Formula	Symmetry	System	Functional	Bulk modulus [GPa]	observed
half-Heusler TiNiSb	-	-	PET-OMAD-S (machine-learned potential)	127	-
villiaumite (NaF)	-	-	GGA-PBE	45	bulk modulus = 46.5 GPa (NaCl structure, 298 K, adiabatic)
L12 AuAg3	Pm-3m	-	GGA-PBEsol	132	-
B2NP	P-4m2	-	GGA-PBEsol	237	-
cubic TiLi2Al	Fm-3m	-	optB88-vdW	59	-
InI	Cmcm	at 2 GPa	GGA-PBEsol	32	-
L12 LiAl3	-	-	GGA-PBEsol	67	-
tetragonal Ge3C	P-4m2	-	GFN1-xTB (tight binding)	96	-